Computed values

Task: estimate the r2SCAN+D3(BJ) result for trigonal NbMoS3Se (#156) (+1.5% strain along the [11-20] axis, no transverse cell relaxation).
Answer: ⟨d_NN⟩ 2.457 Å, distance from selenium to the closest atom in its first coordination shell 2.529 Å and longest Se–neighbour distance in the first coordination sphere 2.539 Å

Task: estimate the r²SCAN result for rhombohedral CdIn4As4S (#160).
Answer: formation energy per atom -0.46 eV/atom

Task: estimate the PET-OMat-S+D3(BJ) (machine-learned potential) result for tetragonal BeMgSn2Sb4 (#121).
Answer: softest optical mode frequency at q = 0 (negative if unstable) 48.15 cm⁻¹

Task: estimate the PBEsol result for monoclinic GaAlIn2Sb4 (#8).
Answer: volume per atom 31.6 Å^3/atom

Q: What does optB88-vdW give for tetragonal Sr4Sc4In3Ga (#107) (uniaxial strain ε = -2% along [110])?
A: The density of states within about 0.4 eV of the Fermi energy is 0.783 states/eV per atom.

Task: estimate the r²SCAN result for tetragonal SnCd4Se5 (#82).
Answer: calculated direct gap E_g,dir 1.739 eV

Q: What does PET-OMat-S (machine-learned potential) give for monoclinic Cu2CdSnSTe3 (#8)?
A: The Debye characteristic temperature from elastic data is 198.8 K.

Q: What does r²SCAN give for rock-salt CaSe (Fm-3m)?
A: The volume per atom is 26.2 Å^3/atom.

Task: estimate the HSE03 result for monoclinic KNa2TlBr2Cl2 (#10).
Answer: volume per atom 30.0 Å^3/atom

Q: What does MS-B86bl give for orthorhombic HfGeO4 (#65) (P = 10 GPa)?
A: The calculated energy band gap is 2.10 eV.

Q: What does rVV10 give for trigonal InGa7Se6S2 (#156) (P = 2 GPa)?
A: The calculated direct gap E_g,dir is 0.350 eV.

Q: What does HSE12s give for TaPt2S3Se3 (P3m1)?
A: The density of states within about 0.2 eV of the Fermi energy is 0.205 states/eV per atom.